Computed values

the vapor-phase conversion of GeH₄ and AlCl₃ into GeH₃Cl and AlHCl₂ by exchange of ligands was studied in ωB97X-D3(BJ), where its r(Ge–Cl) for the bond formed in the first product equals 2.15 angstrom, its MBO of the newly formed Ge–Cl bond in product 1 equals 1.01, its Hirshfeld atomic charge of germanium in product 1 equals 0.33 e, its r_Al–H (new bond in product 2) equals 1.56 angstrom, its BO_Mayer(Al–H) of the new bond in product 2 equals 0.96 and its Hirshfeld charge at the Al center of the second product equals 0.54 e.

gaseous GeCl2(NMe2)2⁻ (doublet, anion of: dichlorobis(dimethylamino)germane) was studied in ωB97X-D3(BJ), where its Ge–Cl interatomic distance (central atom to ligand) equals 2.427 angstrom, its Ge–N interatomic distance (central atom to ligand) equals 1.864 angstrom, its bond angle ∠(Cl–Ge–Cl) equals 153 °, its minimum bond angle θ(Cl–Ge–N) equals 96 °, its largest Cl–Ge–N bond angle equals 101 ° and its bond angle ∠(N–Ge–N) equals 101 °.

gaseous GeCl3Br was studied in PBE0-D3(BJ), where its Ge-Cl bond distance, center to ligand equals 2.116 angstrom, its Ge-Br bond distance, center to ligand equals 2.264 angstrom, its IAO charge on the central Ge equals 0.96 e and its Bader partial charge on the Ge centre equals 1.89 e.

Within ωB97X-D3(BJ), gaseous GeCl2(OH)⁺ (singlet, cation of: dichloro(hydroxo)germanium) is found to have a Ge–Cl interatomic distance (central atom to ligand) of 2.041 angstrom, a distance between the germanium and oxygen atoms of 1.696 angstrom, a bond angle ∠(Cl–Ge–Cl) of 122 °, a minimum bond angle θ(Cl–Ge–O) of 116 ° and a largest Cl–Ge–O bond angle of 122 °.

Within PBE0-D3(BJ), gaseous GeCl4(PH3) is found to have a Ge-Cl bond distance, center to ligand of 2.115 angstrom, a Ge-P bond distance, center to ligand of 4.079 angstrom, an IAO charge on the central Ge of 1.03 e and a Bader partial charge on the Ge centre of 1.99 e.

Within B3LYP-D4/C-PCM, the first transition state in the aqueous cleavage of the Ge-Cl bond of Ge(OH)3-Cl by HF (3 further explicit waters, etchant at 1 mol/L, associative path; at this point: Ge-F forms and H transfer) is found to have a Ge–Cl distance to the leaving group of 2.213 angstrom, an imaginary frequency (absolute value) of 159 cm⁻¹, a d(Ge–F) of the forming bond of 2.326 angstrom and an attack angle relative to the bond to the leaving group of 172 °.

Within ωB97X-D3(BJ), gaseous GeCl(OH)3⁺ (doublet, cation of: chlorotrihydroxygermane) is found to have a distance between the germanium and chlorine atoms of 2.173 angstrom, a distance from the Ge centre to the nearest ligand O atom of 1.706 angstrom, a max. central atom-ligand distance d(Ge-O) of 1.829 angstrom, a minimum bond angle θ(Cl–Ge–O) of 74 °, a largest Cl–Ge–O bond angle of 118 ° and a smallest O–Ge–O bond angle of 111 °.